First-principles data

hydroxylated α-cristobalite SiO₂(101) (4.9 single silanols/nm²), MoO2Cl2 adsorbed on a full inhibitor layer of (dimethylamino)trimethylsilane (bound by SiMe3(NMe2) + H* → SiC3H9* + C2H7N; 2.5 per nm²), 1.63 nm² supercell, gas pressure 10 Pa
functional: transition-state theory on optB88-vdW//r²SCAN+rVV10
remark: not checked against measurements; with estimated vibrations
log10 of the equilibrium fractional coverage by the intact molecule, ignoring reactions (400 °C): -9.7

SiO2 on 4H-SiC(1-100), C dangling bond (backed by three Si) (charge 0; spin moment 1 μB; 1.4 Å into the 4H-SiC from the interface; nearest its centre are C at 0.0 Å, Si at 1.8 Å and Si at 1.8 Å) in a stack
functional: PBEsol on HSE06 geometries
remark: atoms' shifts narrowly missed their lab check; one small model of the interface
initial-state C 1s binding-energy shift caused by the defect (one atom 0.0 Å from the defect's centre): 0.41 eV
initial-state Si 2p binding-energy shift caused by the defect (mean over 3 atoms 1.8 Å from the defect's centre): -0.06 eV
initial-state C 1s binding-energy shift caused by the defect (mean over 3 atoms 2.9 Å from the defect's centre): 0.05 eV
initial-state C 1s binding-energy shift caused by the defect (mean over 6 atoms 3.1 Å from the defect's centre): -0.01 eV
initial-state Si 2p binding-energy shift caused by the defect (one atom 3.3 Å from the defect's centre): -0.01 eV
initial-state O 1s binding-energy shift caused by the defect (one atom 3.4 Å from the defect's centre): -0.06 eV

gas-phase dissociative electron attachment e⁻ + SiH3(NsBu2) → SiH3 + NsBu2⁻
functional: PBE0-D3(BJ)//ωB97X-D3(BJ)
remark: not checked against measurements
thermochemical threshold energy at 0 K: 2.79 eV

bare tungsten(110) versus amorphous SiO₂, OH coverage 4.1 nm⁻², initial uptake of HfCl4 after the inhibitor benzaldehyde (100 Pa; a full layer wherever it stays), precursor partial pressure 10 Pa
functional: transition-state theory on r²SCAN+rVV10 (no better than guessing on published processes)
remark: this method missed its lab check on sticking probabilities; first steps on ideal surfaces, not a film's selectivity; one patch of a glass that a learned potential made; the limits are for a further step that takes 1 s or no time; the slab has a lower form; this approach missed its lab check on selectivity; uptake on W(110) is rough
lower limit of log10 of the uptake rate on W(110) over that on SiO2 (250 °C): -1.5
lower limit of log10 of the uptake rate on W(110) over that on SiO2 (350 °C): -4.1
upper limit of log10 of the uptake rate on W(110) over that on SiO2 (250 °C): 0.0
upper limit of log10 of the uptake rate on W(110) over that on SiO2 (350 °C): 0.0

substitutional lanthanum at the Zr site in the 180° polarization domain wall lying on (010) in Pca2_1 ZrO₂, same tetragonal distortion in both domains, no polar-layer offset, q = -1, defect at nonpolar parent coordinates (0, 0, 0), 54 Å² of DW per defect, DW motion without O leaving its cation tetrahedron
functional: r²SCAN on r²SCAN+rVV10 geometries
remark: not checked against measurements
barrier for the same area of wall without the defect: 0.056 eV

an isolated pair of neutral W and Ir atoms, lowest electronic state found
functional: scalar-relativistic r²SCAN
energy of the next electron configuration found above the lowest (1 Å apart): 0.11 eV
energy of the next electron configuration found above the lowest (1.1 Å apart): 0.02 eV
energy of the next electron configuration found above the lowest (1.2 Å apart): 0.04 eV
energy of the next electron configuration found above the lowest (1.3 Å apart): 0.28 eV
energy of the next electron configuration found above the lowest (1.4 Å apart): 0.60 eV
energy of the next electron configuration found above the lowest (1.5 Å apart): 0.64 eV

*RuCl₄ + *Al → *RuCl₃ + *AlCl on Ru(0001)
functional: optB88-vdW//rev-vdW-DF2
remark: this method puts whole depositions too far uphill
reaction energy (each species adsorbed separately): -0.23 eV

3C-SiC (F-43m), H on C's site, with the pure elements as reservoirs
functional: HSE06
remark: not checked against measurements
formation energy with Fermi level in mid gap: 4.01 eV
most stable charge with Fermi level in mid gap: 1 e
formation energy with Fermi level at valence band top (charge +3): 1.11 eV
formation energy with Fermi level at valence band top (charge +1): 2.89 eV
formation energy with Fermi level at valence band top (charge 0): 4.94 eV

gaseous MoOBr4, name: tetrabromooxomolybdenum
functional: CCSD(T)//ωB97X-D3(BJ)
remark: not checked against measurements
vertical ionization energy: 9.77 eV
adiabatic ionization energy (the cation is rearranged): 9.19 eV
vertical electron affinity: 4.26 eV
adiabatic electron affinity: 4.52 eV
anion vertical detachment energy: 4.53 eV

cyclo[CH(SiCl)CHCHCHCH] adsorbed on Sc/Si-terminated ScSi(010) (axes c < a < b)
functional: rev-vdW-DF2
remark: the program warned about an electronic state; some starts fell apart, so it may be short-lived
Si-C bond length within the adsorbate: 1.94 Å
longest C-C bond length within the adsorbate: 1.56 Å
C-H bond length within the adsorbate: 1.16 Å

gas-phase reaction BCl2(OiPr) → BCl(OiPr) + Cl
functional: PBE0-D3(BJ)
remark: not checked against measurements
bond dissociation enthalpy at 298 K: 494.2 kJ/mol
reaction entropy at 298 K and 1 bar: 142 J/(mol K)

a-Si₃N₄ with 4.3 F/nm² and 4.3 NH/nm², MoF6 adsorbed, 1.16 nm² supercell, gas pressure 10 Pa
functional: transition-state theory on optB88-vdW//r²SCAN+rVV10
remark: not checked against measurements; one patch of a glass that a learned potential made; the slab has a lower form
log10 of the equilibrium fractional coverage by the intact molecule, ignoring reactions (250 °C): -10.0

the reaction Al(CH3CH(CH2)CH3)(CH3CH(CH3)O)* → Al(CH3CH(CH2)CH3)* + CH3CH(CH3)O* on Al-terminated Al3Ti(110)
functional: harmonic transition-state theory on RPBE//rev-vdW-DF2
remark: the saddle has no imaginary mode on a rigid slab
log10 of the forward rate constant in s⁻¹ (200 °C): 4.3
log10 of the forward rate constant in s⁻¹ (300 °C): 5.7
log10 of the forward rate constant in s⁻¹ (400 °C): 6.7
log10 of the backward rate constant in s⁻¹ (300 °C, per site at unit coverages): 7.4

gaseous Ta(NtBu)(OH)3, name: (tert-butylimido)trihydroxotantalum
functional: binary-encounter-Bethe (BEB) theory on Hartree-Fock orbitals with an ωB97M-V threshold
remark: not checked against measurements; Hartree-Fock's electronic state may differ from DFT's
electron-impact ionization rate coefficient (Maxwellian electrons, kT = 2 eV): 5e-16 m³/s
electron-impact ionization rate coefficient (Maxwellian electrons, kT = 3 eV): 3.8e-15 m³/s
electron-impact ionization rate coefficient (Maxwellian electrons, kT = 5 eV): 2.5e-14 m³/s
electron-impact ionization rate coefficient (Maxwellian electrons, kT = 10 eV): 1.4e-13 m³/s

In–As bond cleavage in In(OH)₂(H₂O)-AsH₂ (a cluster model of InAs) by HF in aqueous solution, 3 addl. explicit H2O, 1 M etchant, alt. path (not lowest found), ligand association at the metal first
functional: LC-ωPBE-D3(BJ)/SMD//B3LYP-D4
remark: this method missed its lab check; the metal has fewer neighbors than in many solids, so may react far more easily than its film; the metal may hold too few waters; ωB97M-V's barriers on metals are below measured ones
Gibbs energy barrier at 25 °C (largest rise from the reactants or any minimum reached first): 83.2 kJ/mol

shorted capacitor of wurtzite Al0.67Sc0.33N (0001) on Ti-ended TiN(111) and under Al(111), 8 cation planes thick, ordered alloy with zigzag chains of the rarer cation, rock-salt TiN and fcc Al strained to fit the film, abrupt single-domain model
functional: TASK on r²SCAN+rVV10 geometries
remark: not checked against measurements; the bottom electrode is strained by up to 5.6%; an electrode reconstructed; such voltages were far off in lab checks, mostly with the wrong sign
built-in voltage (top electron barrier minus bottom, at zero displacement field): -0.03 V

gas-phase DEA pathway from SeH(SiH₃) to the fragment anion SiH₃⁻ and its neutral counterpart SeH
functional: B2GP-PLYP-D3(BJ)//ωB97X-D3(BJ)
remark: not checked against measurements
thermochemical threshold energy at 0 K: 1.94 eV

zinc-blende GaAs, Br on As's site, charge +2, no free-carrier scattering
functional: r²SCAN + T-matrix and Boltzmann transport
remark: this method missed its lab check on dopants that give free carriers; the defect's scattering is probably a little low
threshold defect concentration (lowering the lattice thermal conductivity at 300 K by 10%): 1.1e+19 cm⁻³
threshold defect concentration (lowering the lattice thermal conductivity at 300 K by 50%): 1.5e+20 cm⁻³

α-Al2O3 (R-3c), Ge on Al's site, charge +1, no free-carrier scattering, 1e20 defects/cm³, averaged over directions
functional: HSE06 (partly with r²SCAN force constants) + T-matrix and Boltzmann transport
remark: the same calculation in r2SCAN missed its lab check on dopants that give free carriers
lattice thermal conductivity at 300 K (with only the defect's mass change): 32.4 W/(m K)

Si dangling bond with two Si and one O back bonds near the Si(001)/HfSiO₄ interface, 0.6 Å into the Si from interface 2, the lower (001) face of Si against HfSiO4, total charge 0, reaction: Si• + HF → Si-F + H
functional: HISS
remark: one path at one site in one model; the released atom ends up bonded, not free; an end point may not be fully relaxed; more than one step, with one saddle converged; not checked against measurements
energy of the transition state relative to the neutral dangling bond alone and HF in the gas: 1.22 eV

N_O defect in a-In-Ga-Zn-O with a cation ratio of In:Ga:Zn = 2:2:1, first shell of the O site before the defect is introduced: Ga at 1.79 Å, In at 2.10 and 2.12 Å
functional: HISS
remark: a learned potential made the glass; not checked against measurements, and a related check on crystals missed; a single hole may be bound too weakly; one site in one model
effective correlation energy U: 1.78 eV

amorphous Ta₂O₅ film surface with an areal OH density of 4.7/nm², reaction [C4H9O3P]H* + HfCl4 → [C4H9O3P]HfCl3* + HCl at a full inhibitor layer of butylphosphonic acid (bound by BuPO3H2 + OH* → PC4H10O3* + H2O; 4.7 per nm²), less one molecule per cell,, 1.27 nm² surface unit cell
functional: ωB97M-V//r²SCAN+rVV10
remark: not checked against measurements; a chelated product may be lower; one patch of a glass that a learned potential made; the reference layer relaxed to a lower form; the slab has a lower form
reaction energy (from the separated reactants to the separated products): -0.53 eV

Sr₃Ti₂O₇ in the Ruddlesden-Popper structure with 1 substitutional Hf on the Ti sublattice per 2-formula-unit cell, stress-free, space group C2, the ideal Ruddlesden-Popper cell's axes a ≤ b
functional: LDA
remark: not checked against measurements; the cell is polar, so this may be a frozen ferroelectric's response; its symmetry isn't settled; includes local shifts around the defects
ionic polarization from formal charges: 1.5 μC/cm²

hybrid organosilica glass (SiCOH) with CH₂ substituted for one in four bridging oxygens (simulation cell Si₃₂C₁₆O₄₈H₃₂), reaction Si-O + HCl → Si-Cl + H-O of one molecule with one Si-O bond, one bond chosen for a low TS, 1.63 Å long, coordination 2 O + 2 C at the attacked Si and 2 Si at the leaving O, angle at that O 134°
functional: PBE0-D3(BJ) on r²SCAN+rVV10 geometries
remark: not checked against measurements; the glass is a bond-switching model
energy of the molecule beside the bond before it reacts (relative to the free gas and the empty glass): -0.46 eV

CH₂NCH* → CH₂N* + CH* on Si-terminated tetragonal MoSi₂(112)
functional: optB88-vdW//rev-vdW-DF2
remark: not checked against measurements; the surface itself rearranges
reaction energy (each species adsorbed separately): -0.64 eV

Ti(NMe2)4 adsorbed on hydroxylated monoclinic ZrO2(-111), with 4.5 bridging OH per nm², molecular adsorption, coverage 0.75 nm⁻²
functional: HSE06-D3//r²SCAN+rVV10
remark: not checked against measurements; a bond of the surface opens
adsorption energy (negative if bound): -2.03 eV

clean Ir(111), surface Ir atom (bonded to 9 Ir, and to C of the adsorbate; 0.1 Å above the adsorbate-free surface's top heavy atom) beside reacted AlHMe2 (split into CH3Al (on Ir), H (on Ir) and CH3 (on Ir)), θ = 0.98 nm⁻²
functional: r²SCAN on r²SCAN+rVV10 geometries
remark: other products may be lower
Bader charge of Ir (ground state): 0.08 e
Bader charge of Ir (with the core hole, counting its charge): -0.10 e

the aqueous cleavage of the Si-Cl bond of SiH2(SiH3)-Cl (a cluster model of silicon after a halogen's etch) by water, 3 further explicit waters, in pure water, associative path
functional: ωB97M-V/SMD//B3LYP-D4
remark: this method missed its lab check; the change with temperature is unreliable; rough, as its top isn't a saddle
Gibbs energy barrier at 80 °C (largest rise from the reactants or any minimum reached first): 30.7 kJ/mol
log10 of the Eyring rate per bond in s⁻¹ (80 °C, in pure water): 8.3
Gibbs energy barrier at 160 °C (largest rise from the reactants or any minimum reached first): 43.0 kJ/mol
log10 of the Eyring rate per bond in s⁻¹ (160 °C, in pure water): 7.8

Pd2Si (P-62m), free-standing 0.19 nm thick (0001) film, 1 atomic layer, both faces Pd/Si-terminated and cut 1.75 Å above the next Pd/Si layer
functional: r²SCAN
density of states at the Fermi level: 0.567 states/(eV atom)

sinoite (Si₂ON₂), Sb-for-Si substitution (Sb_Si)
functional: r²SCAN with HSE06 band edges
remark: a further charge may be stable; this method missed its lab check
highest stable charge: 1 e

gas-phase negative ion formation via e⁻ + ClF₃ → ClF₂⁻ + F
functional: B2GP-PLYP-D3(BJ)//ωB97X-D3(BJ)
remark: not checked against measurements
thermochemical threshold energy at 0 K: -2.89 eV

reaction MoO(PhMe)* → MoO* + PhMe* on Mo(110)
functional: harmonic transition-state theory on rev-vdW-DF2
remark: this method missed its lab check on barriers; the saddle has no imaginary mode on a rigid slab
log10 of the forward rate constant in s⁻¹ (200 °C): 3.3
log10 of the forward rate constant in s⁻¹ (300 °C): 5.0
log10 of the forward rate constant in s⁻¹ (400 °C): 6.2
log10 of the backward rate constant in s⁻¹ (300 °C, per site at unit coverages): 7.4